Calculated properties

Q: What does r²SCAN give for Bi4Au3O12 (Im-3)?
A: The computed band gap is 0.00 eV.

Q: What does r2SCAN+U give for FeK3O3 (C2/m, monoclinic)?
A: The formation energy is -1.64 eV/atom.

Task: estimate the r²SCAN result for Rb2Te (P63/mmc).
Answer: density 3.86 g/cm³, energy above competing phases 31 meV/atom and cohesive energy 2.43 eV/atom
Measurements on Rb2Te (phase not stated) find a density of 3.62 g/cm³ (pycnometric).

Task: estimate the r²SCAN result for CuFe3 (Pm-3m, cubic).
Answer: net magnetic moment 2.10 μB/atom

Task: estimate the r2SCAN+rVV10 result for Sr4As2O (I4/mmm).
Answer: density 4.52 g/cm³, energy above competing phases -44 meV/atom and cohesive energy 4.27 eV/atom

Q: What does r²SCAN give for Cs3OBr (P63/mmc)?
A: The formation energy is -1.52 eV/atom.

Q: What does r2SCAN+U+rVV10 give for the (11-1) facet of CrTcOF5·4H2O (P21, monoclinic)?
A: The surface energy is 0.46 J/m2.

Task: estimate the r2SCAN+rVV10 result for Be2MgTe3 (Cc, monoclinic).
Answer: net magnetic moment 0.00 μB/atom

Task: estimate the r2SCAN+rVV10 result for ClFO7Pb2Se2Ti (P21, monoclinic).
Answer: density 5.95 g/cm³, energy above competing phases -9 meV/atom and cohesive energy 4.54 eV/atom
In experiments on it, the density is 5.867 g/cm³ (monoclinic, calculated from X-ray cell).

Q: What does r²SCAN give for Mg4SiS6 (Cc)?
A: The net magnetic moment is 0.00 μB/atom.

Task: estimate the derived from diffusion Monte Carlo on cohesion (with LDA's fixed nodes) and from the RPA on formation and cohesion (on r2SCAN's orbitals) result for BaN8Si6 (Imm2, orthorhombic).
Answer: shortfall of the RPA's cohesive energy 0.22 eV per atom

Task: estimate the HSE result for Co2Mn3O8 (Pmn21, orthorhombic).
Answer: net magnetic moment 0.23 μB/atom

Q: What does AMSET (on r2SCAN's bands) give for Mg2P2Zn (Ibca, orthorhombic) (light: 638, lifetime: 1, gap: HSE06, bands: semilocal)?
A: The mobility of electrons in the cell is 131.0 cm²/(V s) and the mobility of holes in the cell is 36.4 cm²/(V s).

Task: estimate the r²SCAN result for lithium tungsten oxide-IV (C2/c, monoclinic).
Answer: shear modulus 31 GPa and Young's modulus 82 GPa

Task: estimate the r2SCAN+rVV10 result for K2WSe4 (potassium tetraselenotungstate) (Pnma, orthorhombic).
Answer: density 4.45 g/cm³, energy above competing phases -48 meV/atom and cohesive energy 3.95 eV/atom

Task: estimate the r²SCAN result for the (100) facet of beta-zinc diphosphide (P21/c, monoclinic).
Answer: ionization energy 4.59 eV